DFT results

| Compound | Symmetry | Functional | Result |
|---|---|---|---|
| Ce$_{2}$LiCl$_{6}$ | P2$_{1}$/c | r2SCAN+U | local magnetic moment on Ce 1.43 μ_B |
| K4AmO4 | C2/m | r²SCAN | local magnetic moment on Am 4.64 μ_B |
| FeMnVTi | F$\bar{4}$3m | r²SCAN | local magnetic moment on Ti -0.91 μ_B; local magnetic moment on V -1.80 μ_B; local magnetic moment on Mn 2.40 μ_B; local magnetic moment on Fe 2.26 μ_B |
| NH$_{4}$VO(PO$_{4}$)·H$_{2}$O | P2$_{1}$ | r2SCAN+U+rVV10 | local magnetic moment on V 0.72 μ_B |